Calculated properties

Crystal	Space group	System	Method	Remark	Result	measured
Cd4ZnGaN2	P-6m2	-	PET-OMat-S (machine-learned potential)	-	C11 79.49 GPa; C12 36.54 GPa; C13 46.26 GPa; C33 79.94 GPa; C44 -27.17 GPa	-
WCu5	P-62m	-	EAM (force field)	-	C11 25.14 GPa; C12 231.7 GPa; C13 28.81 GPa; C33 216.9 GPa; C44 -0.27 GPa	-
MnPt5Ga4	P4/mmm	-	MACE-MPA-0 (machine-learned potential)	-	C11 181.2 GPa; C12 194.5 GPa; C13 145.3 GPa; C33 282.9 GPa; C44 29.39 GPa	-
UCoGa	P-62m	-	SevenNet-l3i5 (machine-learned potential)	-	C11 105.5 GPa; C12 128.1 GPa; C13 121.9 GPa; C33 215.7 GPa; C44 39.47 GPa	-
La	Im-3m	at 2 GPa	PET-OMat-S (machine-learned potential)	-	C11 -29.77 GPa; C12 46.32 GPa; C44 12.25 GPa	La (bcc, Im-3m) at ambient pressure: C44 10 GPa (bcc phase, stabilised by temperature)
AuVF6	R-3	-	PET-MAD-S 1.6+D3(BJ) (machine-learned potential)	doubtful: the cell is unstable against strain in DFT	C11 35.42 GPa; C12 33.49 GPa; C13 21.55 GPa; C33 25.89 GPa; C44 -15.15 GPa	-
BaMgO2	P4/nmm	-	SevenNet-l3i5 (machine-learned potential)	-	C11 95.65 GPa; C12 157.2 GPa; C13 42.95 GPa; C33 157.7 GPa; C44 37.59 GPa	-
In4NPAs2	P-4m2	-	GFN1-xTB (tight binding)	-	C11 91.18 GPa; C12 45.10 GPa; C13 49.16 GPa; C33 73.45 GPa; C44 -6.47 GPa	-
Pb2TaO4	I4/mmm	-	MACE-MPA-0 (machine-learned potential)	doubtful: the cell is unstable against strain in DFT	C11 225.2 GPa; C12 73.05 GPa; C13 74.54 GPa; C33 143.1 GPa; C44 -20.82 GPa	-
NaCrTe2	R-3m	on the lattice of AgCrTe2	r2SCAN	-	C11 73.65 GPa; C12 23.15 GPa; C33 159.1 GPa; C44 -25.09 GPa; largest local spin magnetic moment μ_spin 3.227 μ_B	-
Zr2VCu3	P4/mmm	-	PET-OMat-S (machine-learned potential)	-	C11 109.7 GPa; C12 125.8 GPa; C13 120.5 GPa; C33 136.3 GPa; C44 49.56 GPa	-
MgBiSeS	R3m	-	PET-OMat-S (machine-learned potential)	-	C11 47.05 GPa; C12 60.98 GPa; C13 29.62 GPa; C33 95.25 GPa; C44 -252.0 GPa	-
MnRhPdGa	F-43m	-	PET-OMat-S (machine-learned potential)	doubtful: the cell is unstable against strain in DFT	C11 152.0 GPa; C12 155.8 GPa; C44 90.25 GPa	-
VCu	P4/mmm	-	MACE-MPA-0 (machine-learned potential)	-	C11 233.3 GPa; C12 79.10 GPa; C13 114.2 GPa; C33 224.2 GPa; C44 107.4 GPa	-
titanium monosilicide (TiSi)	P4/mmm	-	HSE06	doubtful: the cell is unstable against strain in DFT	C11 289.3 GPa; C12 33.29 GPa; C13 97.84 GPa; C33 288.4 GPa; C44 79.59 GPa	-
LaPd3B	Pm-3m	-	PBEsol	doubtful: the cell is unstable against strain in DFT	C11 200.9 GPa; C12 117.2 GPa; C44 -33.45 GPa	-